Simulation summary

| compound | method | valence offset (film less substrate) [eV] | conduction offset (film less substrate) [eV] |
|---|---|---|---|
| Pnnm In4Te3(010) on F-43m YPtSb(110) | r2SCAN+rVV10 with HSE06 band edges | -0.727 | -0.903 |
| cubic GaSb (110) covered by orthorhombic MgB<sub>7</sub> (011) | r2SCAN+rVV10 with HSE06 band edges | -0.729 | 0.809 |